DFT results

With B3LYP, we obtain for Cu$_{4}$In$_{4}$Se$_{7}$S (Imm2) a median of the optical transition energies of 5.368 eV.
With HSE06, we obtain for Mg$_{3}$S$_{2}$Se(1 0 0) surface (Immm) (9.3 Å film) a calculated E$_{gap}$ of 2.16 eV.
With TM, we obtain for substitutional Ga on the Sn site (GaSn) (site 4 of 6) in Pd$_{6}$NiAu$_{2}$Sn$_{6}$ (P3m1) (1 in 18) (remark: doubtful: it includes the strain energy of another functional's geometry) a substitutional energy of -0.21 eV.
With r2SCAN, we obtain for Hf3Ti2NbO10 (Cm) a lattice constant a of 10.11 Å, a length of lattice vector b of 3.880 Å and a c-axis lattice parameter of 10.72 Å.
With PET-OMat-S (machine-learned potential), we obtain for Ca$_{3}$RhCu (Pmmn) a lowest q = 0 optical phonon frequency ν$_{opt}$ (minus sign if imaginary) of 49.61 cm^-1.
Experiment gives Fe0.5Ni0.5 (alloy, Fm-3m) an ordered moment of 2.54 μB (single crystal, for Fe, 300 K, disordered, neutron scattering). Calculations on tetrataenite (NiFe) with r²SCAN+rVV10 yield a density of states within about 0.4 eV of the Fermi energy of 0.614 states/eV per atom, a degree of spin polarisation around E$_{F}$ of -58.00 % and a largest single-site spin moment (m$_{max}$) of 2.962 μ_B.
Calculations on Li$_{2}$O(1 0 1) surface (P4$_{2}$/mnm) (12.4 Å film) with r2SCAN yield an E$_{surf}$ of 0.92 J/m2.
Calculations on substitutional Si on the vanadium site (Si$_{\mathrm{V}}$) in Sr$_{3}$MgV$_{2}$O$_{9}$ (P-3m1) (1 in 6) with r²SCAN+rVV10 yield a net spin magnetisation per cell of 1 μ_B and a largest single-site spin moment (m$_{max}$) of 0.139 μ_B.
With PBEsol, we obtain for the neutral Si vacancy (VSi) (site 3 of 7) in Si$_{11}$C (Pmm2) (48-atom cell) a mean outward NN displacement Δr around the defect of -0.429 Å and a maximum change in position of a host atom of 0.937 Å.
With MS-PBEl, we obtain for substitutional Zn on the Cu site (ZnCu) (3-fold site) in TiCu$_{3}$O$_{4}$ (Cm) (1 in 9) (remark: doubtful: the average over energy may be far from the value at the Fermi level itself, and can even change the other way) a density of states within about 0.4 eV of the Fermi energy of 0.322 states/eV per atom.
With r2SCAN, we obtain for Li$_{2}$Ga$_{22}$Ge$_{3}$ (P1) (close pair) (remark: doubtful: it includes the strain energy of another functional's geometry) an E(pair) − E(isolated defects) of -0.119 eV.
With HISS, we obtain for the (010) surface of CuCdAlTe3 (Cm) (6.5 Å film) an electron affinity of 3.96 eV.
Calculations on Ti$_{4}$Rh$_{5}$Al(1 1 0) surface (P4/mmm) (6.2 Å film) with PBEsol yield an E$_{vac}$ − E$_{F}$ of 4.40 eV.
Calculations on substitutional Si on the P site (SiP) in alpha-CuP$_{2}$O$_{4}$H$_{4}$ (25% Si) with AK13 yield a calculated largest gap near E$_{F}$ of 4.659 eV and a calculated highest occupied to lowest unoccupied eigenvalue gap of 0.233 eV.
Calculations on VPt$_{3}$S$_{4}$Se$_{4}$ (Pm) with vdW-DF yield a magnetic moment of 0.08 μB per atom.
Calculations on Rb$_{2}$LiCrBr$_{6}$ (P-3m1) with PET-OMat-S+D3(BJ) (machine-learned potential) yield a compression modulus of 15 GPa.
With r2SCAN, we obtain for Sb substituting for S (next to 4 Zn) in Cd2Zn3S5 (Cm) (1 in 15) (remark: doubtful) a net spin magnetisation per cell of 0.333 μ_B and a largest single-site spin moment (m$_{max}$) of 0.076 μ_B.
Calculations on substitutional N on the S site (NS) in Nb$_{3}$S (C2) (1 in 8) with r2SCAN yield a density of states within about 0.4 eV of the Fermi energy of 0.593 states/eV per atom.
With HSE06, we obtain for neutral Cu on the Sc site (CuSc) in ScCu$_{4}$ZnAl$_{2}$ (P4/mmm) (32-atom cell) a density of states within about 0.4 eV of the Fermi energy of 0.266 states/eV per atom.
Calculations on Fe$_{3}$Pt$_{4}$Ni$_{2}$ (C2/m) with SevenNet-0 (machine-learned potential) yield a cell volume per atom of 13.3 A^3/atom.
Calculations on the (001) surface of SrCa3Rh (P-1) (21.1 Å film) with SCAN+rVV10 yield an E$_{vac}$ − E$_{F}$ of 2.71 eV.
Calculations on the (11-20) surface of LiCeCu2P2 (P-3m1) (4.0 Å film) with r2SCAN yield a largest single-site spin moment (m$_{max}$) of 0.947 μ_B.
Calculations on neutral Ti on the Co site (TiCo) in TiCoNiZn (F-43m) (32-atom cell) with r2SCAN (remark: doubtful) yield a density of states within about 0.4 eV of the Fermi energy of 0.404 states/eV per atom, a degree of spin polarisation around E$_{F}$ of 42.26 %, a net spin magnetisation per cell of 9.156 μ_B and a largest single-site spin moment (m$_{max}$) of 1.315 μ_B.
Calculations on the neutral Ba vacancy (VBa) (next to 6 S) in Ba$_{3}$OS$_{2}$ (P-3m1) (24-atom cell) with PBEsol+D3(BJ) yield a net spin magnetisation per cell of 1.95 μ_B and a largest single-site spin moment (m$_{max}$) of 0.151 μ_B.